{"formula": "amorphous Ga-Zn oxide (Ga:Zn = 1:2)", "case": "Ga atom (bonded to 4 O; 3.39 Å from the defect) at interstitial H (charge -1; as H on metal; nearest metals Zn at 1.6 Å, Zn at 1.8 Å, Zn at 2.8 Å, Zn at 3.2 Å and Ga at 3.3 Å)", "xc": "LAK on r²SCAN geometries", "remark": "such values missed their lab check; a learned potential made the glass; usually not the lowest form at this charge; includes a lasting rearrangement of the glass", "⁷¹Ga quadrupole coupling C_Q (eQV_zz/h) [MHz]": 20.0}
{"formula": "the gas-phase dissociation PH2I⁻ → PH2 + I⁻", "xc": "ωB97M-V//ωB97X-D3(BJ)", "remark": "not checked against measurements", "ΔE_diss(0 K) [eV]": 0.35}
{"formula": "amorphous InGaZnO4 of low density (5.24 g/cm³)", "case": "In atom (bonded to 6 O; 3.89 Å from the defect) at interstitial H (charge +1; as a hydroxyl; nearest metals Zn at 2.5 Å, Zn at 2.5 Å, In at 2.8 Å, In at 2.8 Å and Ga at 2.9 Å)", "xc": "HSE06 on r²SCAN geometries", "remark": "such values missed their lab check, which had only other elements; a learned potential made the glass; includes a lasting rearrangement of the glass", "¹¹⁵In quadrupole coupling C_Q (eQV_zz/h) [MHz]": -227}
{"formula": "reaction cyclo[CCHCHCHCH]* → CHCHCHCHC* on Ni/Si-terminated NiSi(010) (axes b < a < c)", "xc": "harmonic transition-state theory on r²SCAN+rVV10//rev-vdW-DF2", "remark": "the same calculation in rev-vdW-DF2 missed its lab check on barriers; the surface itself rearranges", "decadic logarithm of the backward rate coefficient in s⁻¹ at 300 °C": -2.8}
{"formula": "methylated amorphous SiO2 as a model for SiOCH, with 2.8 Si–CH3 nm⁻² and 1.4 OH nm⁻²", "case": "reaction O-H* + MoCl5 → O-MoCl4* + HCl at a full inhibitor layer of bis(dimethylamino)dimethylsilane (bound by SiMe2(NMe2)2 + H* → SiC4H12N* + C2H7N; 0.7 per nm²), 1.45 nm² surface unit cell, gas-phase pressure of 10 Pa", "xc": "transition-state theory on r²SCAN+rVV10", "remark": "not checked against measurements; one patch of a glass that a learned potential made; the slab may have a lower form; with estimated vibrations", "Arrhenius activation energy for product desorption into the gas phase at 400 °C [eV]": 0.16, "log10 of the prefactor of desorption of the gaseous product in s⁻¹ at 400 °C": 13.8, "base-10 logarithm of the product desorption rate constant in s⁻¹ at 400 °C": 12.6}
{"formula": "4H-SiC", "case": "iron at an interstitial site (Fe_{i}), N↑ − N↓ equivalent to 1 μB at q = -1 and 0 μB at q = -2", "xc": "DFT-r2SCAN", "remark": "such values missed their lab check", "FWHM at 0 K of the luminescence from hole capture by a centre of charge -2 [eV]": 0.37}
{"formula": "amorphous HfO2 with 6.7 OH per nm²", "case": "reaction [C4H9S]* + Hf(NEtMe)4 → NEtMe* + [C4H9S]Hf(NEtMe)3 (Hf(NEtMe)4 = tetrakis(ethylmethylamido)hafnium) at a full inhibitor layer of butanethiol (bound by BuSH + OH* → C4H9S* + H2O; 3.3 per nm²), 1.19 nm² cell", "xc": "rev-vdW-DF2//r²SCAN+rVV10", "remark": "not checked against measurements; one patch of a glass that a learned potential made", "reaction energy with the products still adsorbed, referenced to the separated reactants [eV]": -0.32, "overall reaction energy, separated reactants to separated products [eV]": 0.15}
{"formula": "polar Pca2₁ phase of ZrO2 with 3.12 cat.% La and 3.12 cat.% Ta", "case": "fully relaxed at zero stress, one Zr30LaTaO64 special quasirandom structure, uniform switching path that exchanges the polar and spacer layers", "xc": "r²SCAN+rVV10", "remark": "not checked against measurements", "energy of the polarization-reversed state with respect to the starting state, for a fixed dopant arrangement [meV per formula unit]": 0.0, "switched charge density along c divided by two (Ps) [μC/cm2]": 52.6}
{"formula": "additional ruthenium atom in the amorphous Hf2Si2O5N2 matrix", "case": "net charge 0, mean of per-cell minimum-energy sites", "xc": "DFT-r2SCAN", "remark": "a learned potential made the glass", "QB(Ru) [e]": 0.24, "net magnetic moment (spin) [Bohr magnetons]": 0}
{"formula": "P on Se's site in free-standing monolayer InSe", "xc": "r²SCAN+rVV10", "remark": "a lower bound, as the guest's own compounds aren't counted; not checked against measurements", "zero-charge formation energy under indium-rich conditions, with phosphorus from black phosphorus [eV]": 0.81, "zero-charge formation energy under selenium-rich conditions, with phosphorus from black phosphorus [eV]": 2.01}
{"formula": "H interstitial in amorphous In-Ga-Zn-O (In:Ga:Zn = 4:1:1)", "xc": "DFT-HSE06", "remark": "a learned potential made the glass; probably too shallow; leaves out levels buried in the valence band", "site-to-site spread (SD) of the occupied H Kohn-Sham eigenvalue, charge state -1 [eV]": 0.11}
{"formula": "the aqueous cleavage of the Si-Si bond of SiH2(OH)-SiH2BH3⁻ (a cluster model of boron-doped silicon) by water", "case": "3 further explicit waters, in pure water, direct path with no adduct", "xc": "r²SCAN-D4/SMD//B3LYP-D4", "remark": "this method missed its lab check; the change with temperature is unreliable", "lg(k/s⁻¹) per bond from Eyring theory in pure H2O at 80 °C": -12.7, "lg(k/s⁻¹) per bond from Eyring theory in pure H2O at 160 °C": -9.8}
{"formula": "HF on amorphous Si3N4 with fluorine at 4.3 per nm² and NH at 4.3 per nm²", "case": "undissociated, 0.86 molecules/nm²", "xc": "r²SCAN+rVV10", "remark": "not checked against measurements; one small patch, and a learned potential made the glass; the surface is metastable, as it has a lower form", "adsorption energy (negative if bound) [eV]": -0.62}
{"formula": "gas-phase electron-impact dissociative ionization e + CHBrI2 → CHI2⁺ + Br + 2e", "xc": "PBE0-D3(BJ)//ωB97X-D3(BJ)", "thermochemical threshold at 0 K [eV]": 10.25}
{"formula": "anatase TiO2:Ce (1 Ce_Ti per 16 f.u.)", "case": "stress-free, space group C2, the ideal anatase cell's axes a ≤ b", "xc": "DFT-PBEsol", "remark": "not checked against measurements", "unit-cell dimension a [Å]": 3.798, "b lattice parameter [Å]": 3.798, "cell parameter along the c axis [Å]": 9.727, "volume per formula unit [Å3]": 35.07, "largest departure of a unit-cell angle from 90° [°]": 0.1}
{"formula": "breaking of the Ta-O bond in a cluster model of Ta2O5, TaO(OH)2-OTaO(OH)2, by aqueous H2O2 along a pathway that preserves the latter's O-O bond", "case": "3 additional explicit H₂O, etchant at 1 mol L⁻¹, path starting with binding of the new group at the metal center", "xc": "PBE0-D3(BJ)/SMD//B3LYP-D4", "remark": "this method missed its lab check; the metal has fewer neighbors than in many solids, so may react far more easily than its film; the metal may hold too few waters; ωB97M-V's barriers on metals are below measured ones; forms with a further bridge, which can be much lower, were left out", "Gibbs free energy of activation ΔG‡ at 25 °C for the greatest climb from the reactants or any previously reached minimum [kJ mol⁻¹]": 59.0, "log₁₀(k_TST/s⁻¹) per bond (25 °C, [etchant] = 1 M)": 2.5}
{"formula": "splitting of chemisorbed SiCl2F into adsorbed SiClF and a chlorine adatom on Si-terminated NbSi2(10-12)", "xc": "optB88-vdW//rev-vdW-DF2", "remark": "the same calculation in rev-vdW-DF2 missed its lab check", "intrinsic activation energy of the surface step, from the adsorbed reactant [eV]": 0.16}
{"formula": "gas-phase reaction MoCp(allyl)(CO)2 + NH3 → Mo(allyl)(NH2)(CO)2 + CpH", "xc": "r²SCAN-D4//PBE0-D3(BJ)", "remark": "not checked against measurements; the saddle lies below the separated products; the barrier from the reactants' complex may be much higher", "ΔH‡ (298 K), one step, relative to separated reactants [kJ mol⁻¹]": 181.8}
{"formula": "Al", "sg": "Fm-3m", "case": "Ir on Al's site at the coherent twin boundary on (111)", "xc": "r²SCAN (VASP)", "V_rel (far from the fault) [Å3]": -6.6}
{"formula": "a Ga dangling bond (backed by three N) near the interface of Si3N4 on the polar faces of GaN", "case": "0.6 Å into the GaN from interface 1, the Ga face, (0001), of GaN against Si3N4, total charge 0, reaction: Ga-H → bare Ga + H on a nearby anion", "xc": "HISS + transition-state theory with a kT/h prefactor", "remark": "one path at one site in one model; a route with other bond changes is lower; not checked against measurements", "log10 of the ZPE-corrected forward rate constant in s⁻¹ at 125 °C": -23.6, "log10 of the ZPE-corrected forward rate constant in s⁻¹ at 400 °C": -8.5, "decadic logarithm of the ZPVE-corrected rate constant of the reverse reaction in s⁻¹ at 125 °C": -3.1, "decadic logarithm of the ZPVE-corrected rate constant of the reverse reaction in s⁻¹ at 400 °C": 3.7}
{"formula": "oxygen interstitial near the interface between orthorhombic HfO2(100) and amorphous SiO2", "case": "z = 6.2 Å into a-SiO2 (z = 0 at interface 2), nearest bonded atoms 2 Si at q = 0 and 2 Si at q = -2", "xc": "DFT-HSE06", "remark": "one site in one model; a metastable level; the defect moves or rebonds away from this site; its depth differs with its charge; this method missed its lab check", "thermodynamic transition level ε(-1/-2) relative to the valence band maximum of amorphous SiO2 [eV]": 3.06, "trap depth below the conduction band of amorphous SiO2, -1/-2 transition [eV]": 4.41}
{"formula": "gas-phase dissociative electron attachment e⁻ + Al(vinyl)Cl → Al(vinyl) + Cl⁻", "xc": "PBE0-D3(BJ)//ωB97X-D3(BJ)", "remark": "not checked against measurements", "thermochemical threshold at 0 K [eV]": 0.17}
{"formula": "AlH2(Me-amd) adsorbed on Al-terminated θ-CuAl2(001)", "case": "Me-amd: N,N'-dimethylacetamidinate", "xc": "r²SCAN+rVV10//rev-vdW-DF2", "remark": "the same calculation in rev-vdW-DF2 missed its lab check on binding energies", "harmonic ΔG_ads at 200 °C, 10 Pa [eV]": -0.90, "harmonic ΔG_ads at 300 °C, 10 Pa [eV]": -0.55, "harmonic ΔG_ads at 400 °C, 10 Pa [eV]": -0.20}
{"formula": "a-InGaZnO (In:Ga:Zn = 1:1:2)", "case": "O atom (neighbours Zn at 1.96 Å (which has 4 O), Zn at 1.97 Å (4 O), Zn at 2.00 Å (5 O), Zn at 2.03 Å (5 O); 2.54 Å from the defect) at interstitial H (charge 0; as H on metal; nearest metals Zn at 1.8 Å, Zn at 2.4 Å, Zn at 2.4 Å, Zn at 2.7 Å and Zn at 3.1 Å)", "xc": "HSE06 on r²SCAN geometries", "remark": "a learned potential made the glass; this form is never the stable one in HSE06", "¹⁷O Fermi contact term [MHz]": -30.2, "smallest-magnitude ¹⁷O A-tensor principal component [MHz]": -16.7, "intermediate-magnitude principal value of the ¹⁷O hyperfine tensor [MHz]": -16.9, "¹⁷O hyperfine tensor eigenvalue of greatest magnitude [MHz]": -56.9}
{"formula": "a-InGaZnO (In:Ga:Zn = 5:1:6)", "case": "Zn atom (bonded to 4 O at 1.91 to 2.10 Å) (the higher in coupling of 2 such), defect-free, melt-quenched sample 3", "xc": "r²SCAN with semicore states", "remark": "such values missed their lab check; a learned potential made the glass", "C_Q (e²qQ/h) of ⁶⁷Zn [MHz]": 26.7}
{"formula": "gaseous c-C3F6", "case": "name: hexafluorocyclopropane", "xc": "ωB97M-V//ωB97X-D3(BJ)", "F 2p character of the vertically ionized orbital [%]": 51, "C 2p character of the vertically ionized orbital [%]": 37, "C 2s character of the vertically ionized orbital [%]": 7, "share of the vertical-ionization hole orbital not accounted for by the isolated atoms' occupied shells [%]": 5, "r_rms (ionized orbital, vertical ionization) [Å]": 1.6}
{"formula": "(100) surface of silicon, initially bare with p(2×2) buckled dimers, after addition of 10.2 chlorine atoms per square nanometer", "case": "one impact of a neutral 25 eV Ar atom, incident along the normal, on a line that passes 1.95 Å from Cl 1.1 Å below the top and 1.75 Å from Si 4.3 Å below the top, slab at 0 K", "xc": "DFT-r2SCAN", "remark": "not checked against measurements; a longer run might end differently; one trajectory, not a mean", "net energy change of the relaxed slab plus any departed species at rest, relative to the pristine slab and the free projectile [eV]": 0.79}
{"formula": "monoclinic (P21/c) ZrO2 with Ti on 6.25% of the cation sites", "case": "clamped to the polar phase's (111) plane at +1% biaxial strain, in its own lowest orientation, one quasi-random Zr30Ti2O64 cell", "xc": "HSE06 on r²SCAN+rVV10 geometries", "remark": "not checked against measurements", "calculated bandgap (counting any defect levels) [eV]": 4.92}
{"formula": "an isolated pair of neutral Cd and Hg atoms", "case": "lowest electronic state found", "xc": "scalar-relativistic r²SCAN", "excitation energy from the lowest to the next electron configuration found at 1.5 Å [eV]": 0.15, "excitation energy from the lowest to the next electron configuration found at 1.6 Å [eV]": 0.31, "excitation energy from the lowest to the next electron configuration found at 1.8 Å [eV]": 0.93}
{"formula": "hexagonal GaN", "case": "titanium at an interstitial site (Ti_{i}), N↑ − N↓ equivalent to 1 μB at q = +3 and 2 μB at q = +2", "xc": "DFT-r2SCAN", "remark": "one vibration describes it poorly; such values missed their lab check", "Huang–Rhys S of the final charge state +3 after a vertical transition at the geometry of charge state +2": 34, "effective harmonic phonon energy of the q = +3 potential energy curve in the +3/+2 configuration coordinate diagram [meV]": 18, "effective harmonic phonon energy of the q = +2 potential energy curve in the +3/+2 configuration coordinate diagram [meV]": 19, "FWHM at 0 K of the luminescence from hole capture by a centre of charge +2 [eV]": 0.28}
{"formula": "CCC(C)O* on Mo(321)", "xc": "rev-vdW-DF2", "remark": "this method missed its lab check", "E_form (ref. CH4(g), H2O(g), H2(g)) [eV]": 3.62}
{"formula": "adsorbate-free Cu(100) surface", "case": "ordered monolayer of the thiol C12H23F3S (R-SH → RS* + ½ H2, R = 12,12,12-trifluorododecyl), molecular coverage 3.16 nm⁻², 1 per periodic cell", "xc": "BEEF-vdW on rev-vdW-DF2 geometries", "remark": "not checked against measurements", "work function of the bare surface [eV]": 4.73}